crystal & case & functional & shortest N–W interatomic distance [Å] & Bader charge of the N solute [e] & grain boundary expansion relative to the clean boundary, measured along the boundary normal [Å] \\
\hline
N at the [1$\bar{1}$0]-tilt Σ3 (112) coherent twin boundary in body-centered cubic W & interstitial, 1.36 solute atoms per nm² & r2SCAN meta-GGA & 2.02 & -1.66 & 0.05 \\